Within r²SCAN+rVV10, the band of the O-H stretch of OH bonded to Hf (one mode per cell) at the reacting site after the step Hf-O-H* + ZrCl4 → Hf-O-ZrCl3* + HCl (earlier: HfCl4 binds at O-H and loses Cl as HCl, then H2O replaces the grafted group's Cl with OH, releasing HCl (three times)) on hydroxylated α-cristobalite SiO2(101) (single silanols, 4.9 OH/nm²) (1.6 nm² per periodic cell) (remark: such values missed their lab check in r2SCAN+rVV10; the product may have lower forms) is found to have a harmonic wavenumber of 3861 cm-1, an anharmonic wavenumber (Morse estimate) of 3675 cm-1 and a harmonic wavenumber with D in place of H of 2813 cm-1.

Within PBEsol at r²SCAN's lattice, a pair made of Sn on a lattice site and an interstitial C atom (Sn_Si–C_i) in diamond cubic silicon (charge 0, Cs symmetry, local vibrational mode: the 2nd highest of 3) is found to have a harmonic wavenumber (64-site cell, one k-point) of 852 cm-1.